Calculated properties

Task: estimate the optB86b-vdW result for the AbC CbA-stacked ZrSSe/ZrSe2 heterobilayer with ZrSSe on top, ordered S-Zr-Se from the bottom (bottom-up stacking notation, uppercase anions, strained into a commensurate 1×1 cell) (remark: not checked against measurements).
Answer: electrostatic potential jump from the vacuum below to the vacuum above -80.0 mV